{"formula": "baddeleyite-type hafnia", "case": "Mg-on-Hf substitution next to a S-on-O substitution, charge -1, spin 1/2, on the O site with 3 Hf at a mean 2.08 Å, about C1 symmetry, nucleus: O with 3 Hf at 2.08 to 2.14 Å, 3.0 Å from the atom with the most spin", "xc": "PBEsol on HSE06 geometries", "remark": "this charge is never the stable one", "isotropic ¹⁷O hyperfine coupling a [MHz]": -5.83, "axial ¹⁷O hyperfine coupling b (A∥ = a + 2b) [MHz]": -4.54, "quadrupole coupling eQVzz/h of ¹⁷O [MHz]": 1.45, "net spin on the atom (in its Voronoi cell) [electrons]": 0.034}